Calculated properties

crystal; space group; case; theory; remark; result; measured
CuGePdSi3; R3m, #160; -; r2SCAN+rVV10; doubtful: the cell and its end members may not have kept one structure; energy of mixing from PdCuSi4 and PdCuGe4 in the R-3m structure 17.77 meV/atom; -
SnPtS4; P2/m; sheet, 2 layers; vdW-DF-cx; -; computed band gap 1.17 eV; -
Hf; -; film with its surfaces parallel to the (10-10) planes, approximately 11 Å thick; DFT (PBE); -; work function 3.91 eV; -
GaAlN2; R3m; P substituting for N (next to 1 Al and 3 Ga), 1 in 14; revPBE+D3(BJ); doubtful: it includes the strain energy of another functional's geometry; substitution energy 2.79 eV; -
rocksalt NiO; -; Li incorporated on the Ni sublattice, 12.5% Li-doped; DFT (PBEsol); "not the ground state; doubtful"; "density of states within about 0.4 eV of the Fermi level 0.782 states/eV per atom; net spin moment of the cell 3.812 μB; largest spin moment on one atom 1.511 μB"; -
indium gallium arsenide (InGa2As3); P3m1, #156; neutral F interstitial, 24-atom supercell; DFT (PBE); -; largest shift of a host atom 0.238 Å; -
FeIr3 intermetallic; Pm-3m, #221; (111)-oriented surface, 4.3 Å thick layer; DFT (PBEsol); doubtful; work function 5.41 eV; -
face-centered cubic Au; -; (311)-oriented surface, 11.1 Å thick layer; DFT (PBEsol); -; surface energy 1.20 J/m2; Au (fcc, Fm-3m): mean surface energy = 1.4 J/m² (solid surface tension)